{"formula": "Ba3HgMn2(SO4)6", "sg": "P312", "xc": "r2SCAN+U", "average volume per atom [Å³ per atom]": 14.5}